crystal; system; functional; remark; E_TS(covered) − E_TS(clean), both relative to the gas phase [eV]
reaction Ru(C6H6)(chd)* + O* → Ru(chd)* + cyclo[CH(O)CHCHCHCHCH]* on Ru(0001) precovered with 5.0 O per nm²; 1.59 nm² cell, chd: 1,3-cyclohexadiene; RPBE//rev-vdW-DF2; "the clean surface's value is doubtful; only an estimate, as no saddle converged; the clean surface's cell may differ in width"; 1.10